Within revTPSS, gold incorporated on the palladium sublattice (next to 3 Pb and 6 Yb) in PbPdYb in P$\bar{6}$2m (11.1% Au-doped) is found to have a density of states within about 0.4 eV of the Fermi level of 0.494 states/eV per atom.
Within optB88-vdW, a neutral tin antisite on the gallium site in Sn$_{2}$Ga$_{3}$PtCa$_{3}$ in P31m (supercell size: 27 atoms) is found to have a density of states within about 0.4 eV of the Fermi level of 0.308 states/eV per atom.
Within MACE-MPA-0+D3(BJ) (machine-learned potential), Be$_{2}$Ge$_{2}$PSb$_{2}$As in P1 is found to have a formation energy of -0.03 eV/atom.
Within r2SCAN meta-GGA, NiFeMn$_{2}$ in Cm is found to have a volume of 10.2 Å³/atom.
Within DFT (PBEsol), beryllium incorporated on the aluminum sublattice (site 1 of 3) in Al$_{5}$Mo in P6$_{3}$22 (substituted fraction x = 1/40) is found to have a density of states within about 0.4 eV of the Fermi level of 0.208 states/eV per atom.
Within HSE06 hybrid DFT, AlRb$_{6}$Sb$_{3}$ in P2$_{1}$/m is found to have a theoretical widest gap near the Fermi level of 0.884 eV and a theoretical gap between filled and empty levels of 0.884 eV.
Within MACE-MPA-0 (machine-learned potential), sodium incorporated on the calcium sublattice in Ir$_{3}$Ca$_{2}$O$_{8}$ in R$\bar{3}$m (substituted fraction x = 1/4) is found to have a substitution energy of 3.00 eV.
Within DFT (PBEsol), CuMgCa$_{3}$Se$_{5}$ in Imm2 is found to have a density of states within about 0.4 eV of the Fermi level of 0.412 states/eV per atom.
Within DFT-LDA, a (100)-oriented SnCo$_{2}$Zr$_{2}$ surface in Cmmm (thickness t = 5.8 Å) is found to have a work function of 3.67 eV.
Within MACE-MPA-0 (machine-learned potential), AgCsO in I4/mmm is found to have a bulk modulus of 22 GPa.
Within r2SCAN meta-GGA, a (001)-oriented slab of VHf$_{4}$C$_{5}$ (~11 Å slab cut parallel to {100} of the cubic parent structure, with B occupying the outermost C sites) (remark: doubtful) is found to have a density of states within about 0.2 eV of the Fermi level of 0.342 states/eV per atom.
Within DFT (PBEsol), Cu substituting for Ni (14-fold site) in ScNi5Al4 in P4/mmm (1 in 20) is found to have a substitution energy of 0.83 eV.
The (010) surface of CoCu2Al in C2/m (4.0 Å film) was studied in HSE06 hybrid DFT (remark: doubtful: it includes the strain energy of another functional's geometry), where its surface energy equals 1.65 J/m2.
Within DFT (PBEsol), Re substituting for Mn in MnAu5Al in P4/mmm (1 in 4) is found to have a density of states within about 0.4 eV of the Fermi level of 0.460 states/eV per atom, a spin polarisation near the Fermi level of -4.99 % and a largest spin moment on one atom of 4.269 μB.
Zr$_{8}$TiHf$_{3}$N$_{4}$ in C2/m was studied in r2SCAN meta-GGA, where its volume equals 17.8 Å³/atom.
A neutral Ga-on-Ag antisite in Sc4Au2AgGa in R-3m (32-atom cell, from the pure elements) was studied in r2SCAN meta-GGA, where its formation energy equals -0.68 eV.
In$_{3}$AuZr$_{4}$ in P4/mmm was studied in r2SCAN meta-GGA, where its density of states within about 0.4 eV of the Fermi level equals 0.623 states/eV per atom.
Within r2SCAN+rVV10, As substituting for Ge (next to 2 Ge and 2 Si) in GeSi2 in Fmmm (1 in 12) is found to have a substitution energy of 0.34 eV.
The (010) surface of Fe2Co2Al7 in C2/m (3.7 Å film) was studied in HSE06 hybrid DFT (remark: doubtful), where its work function equals 4.29 eV.
The neutral antimony vacancy in Pd$_{3}$Sb$_{2}$ in Ibam (supercell of 30 atoms, under palladium-rich conditions) was studied in r2SCAN meta-GGA, where its formation energy equals 1.09 eV.
W substituting for Nb in NbNi5 in F-43m (1 in 4) was studied in r2SCAN+rVV10, where its substitution energy equals 1.24 eV.
a (010)-oriented SnPd$_{5}$Mg$_{6}$ surface in Immm (thickness t = 10.0 Å) was studied in optPBE-vdW, where its density of states within about 0.2 eV of the Fermi level equals 0.369 states/eV per atom.
Within r2SCAN meta-GGA, indium incorporated on the cadmium sublattice in BiCdCsBr$_{6}$ in P312 (substituted fraction x = 1/6) is found to have a net spin moment of the cell of 1 μB and a largest spin moment on one atom of 0.405 μB.
Within optB88-vdW, the (10-10) surface of Ca3AuIn3Ge2 in P-62m (12.7 Å film) is found to have a density of states within about 0.2 eV of the Fermi level of 0.353 states/eV per atom.
ZnAg$_{2}$Si$_{2}$ in C2/m was studied in r2SCAN meta-GGA, where its volume equals 17.9 Å³/atom.
Within HSE06 hybrid DFT, arsenic incorporated on the tellurium sublattice (next to 1 Bi and 5 Sb) in a sheet of BiSb$_{3}$Se$_{4}$Te$_{2}$ (substituted fraction x = 1/4) is found to have a theoretical widest gap near the Fermi level of 0.951 eV and a theoretical gap between filled and empty levels of 0.000 eV.
Zirconium incorporated on the calcium sublattice (4-fold site) in Pd$_{2}$Ca$_{5}$ in P$\bar{1}$ (substituted fraction x = 1/20) was studied in MS-PBEl, where its density of states within about 0.4 eV of the Fermi level equals 0.678 states/eV per atom.
The neutral scandium vacancy (site 2 of 4) in InSc$_{4}$Y$_{2}$N$_{7}$ in Imm2 (pure-element reservoirs, 28-atom supercell) was studied in MS1 (remark: doubtful: it includes the strain energy of another functional's geometry), where its formation energy equals 9.36 eV.
The neutral sulfur vacancy (next to 4 Hg) in Hg$_{2}$CdS$_{3}$ in I$\bar{4}$m2 (pure-element reservoirs, 30-atom supercell) was studied in SevenNet-0 (machine-learned potential), where its formation energy equals 1.05 eV.
Iron incorporated on the zinc sublattice in wurtzite zinc monoselenide (25% Fe-doped) was studied in r2SCAN+rVV10, where its net spin moment of the cell equals 4 μB and its largest spin moment on one atom equals 3.502 μB.
SnCu$_{3}$ in P6$_{3}$/mmc was studied in rMS-RPBEl, where its density of states within about 0.4 eV of the Fermi level equals 0.258 states/eV per atom.
UNa$_{4}$O$_{5}$ in I4/m was studied in DD-RSH-CAM, where its theoretical widest gap near the Fermi level equals 6.496 eV and its theoretical gap between filled and empty levels equals 6.496 eV.